the reaction CHCHCHCCCHO* + O* → CCHCHCCCHO* + OH* on Rh(211) by rev-vdW-DF2 (remark: this method missed its lab check) => activation barrier from the separately adsorbed reactants 1.22 eV
surface reaction CH3NC(CH3)NCH2* + O* ⟶ CH3NC(CH3)NCH* + OH* on the Ir(111) slab by optB88-vdW//rev-vdW-DF2 (remark: the same calculation in rev-vdW-DF2 missed its lab check) => activation barrier from the separately adsorbed reactants 1.39 eV
surface reaction of acac ligands with adsorbed CH3OH to adsorbed Hacac and CH3O on Ru(10-11), Hacac: acetylacetone (enol), acac: acetylacetonate by r2SCAN+rVV10//rev-vdW-DF2 (remark: the same calculation in rev-vdW-DF2 missed its lab check) => activation barrier from the separately adsorbed reactants 0.58 eV
surface reaction Al(CH3)3Cl(ads) + MoCl3(ads) → Al(CH3)2Cl(ads) + Mo(CH3)Cl3(ads) on Mo(111) by rev-vdW-DF2 (remark: this method missed its lab check; the barrier may be far too high, as the path may not begin at the reactant's lowest pose; only an estimate, as no saddle converged) => activation barrier from the separately adsorbed reactants 2.43 eV
surface reaction WOF4(ads) + AlH3(ads) → AlH3F(ads) + WOF3(ads) on W(110) by optB88-vdW//rev-vdW-DF2 (remark: the same calculation in rev-vdW-DF2 missed its lab check) => activation barrier from the separately adsorbed reactants 0.45 eV
reaction Si3H8* + Cl* → SiH3SiH2SiH2* + HCl* on Mo/Si-terminated tetragonal MoSi2(110) by RPBE//rev-vdW-DF2 (remark: an adsorbate has partly split) => activation barrier from the separately adsorbed reactants 1.15 eV
the reaction Cu(P(CH3)3)(acac)* + H* → Cu(P(CH3)3)* + Hacac* on Al-terminated θ-CuAl2(001), Hacac: acetylacetone (enol), acac: acetylacetonate by r2SCAN+rVV10//rev-vdW-DF2 (remark: the same calculation in rev-vdW-DF2 missed its lab check; a bond is so stretched that an adsorbate may be little more than its pieces; the barrier may be far too high, as the path may not begin at the reactant's lowest pose; probably too high; only an estimate, as no saddle converged) => activation barrier from the separately adsorbed reactants 1.81 eV
surface step TiCl4* + AlI2* → AlClI2* + TiCl3* on the aluminum-terminated (110) face of Al3Ti by rev-vdW-DF2 (remark: this method missed its lab check; the saddle has no imaginary mode on a rigid slab; the program warned about an electronic state) => activation barrier from the separately adsorbed reactants 0.45 eV
conversion of ZnI* + H* to Zn* + HI* over the copper (111) surface by optB88-vdW//rev-vdW-DF2 (remark: the same calculation in rev-vdW-DF2 missed its lab check; a lower minimum lies just before the saddle; only an estimate, as no saddle converged) => activation barrier from the separately adsorbed reactants 1.43 eV
the reaction AlCl2* + NiCl2* → AlCl3* + NiCl* on Al/Ni-terminated NiAl(110) by r2SCAN+rVV10//rev-vdW-DF2 (remark: the same calculation in rev-vdW-DF2 missed its lab check; the saddle is only one stage's, and another may be higher; DFT didn't follow the whole path) => activation barrier from the separately adsorbed reactants 0.39 eV
the reaction Me-amd* + HCOOH* → HMe-amd* + HCOO* on Ni(111), HMe-amd: N,N'-dimethylacetamidine, Me-amd: N,N'-dimethylacetamidinate by RPBE//rev-vdW-DF2 => activation barrier from the separately adsorbed reactants 0.73 eV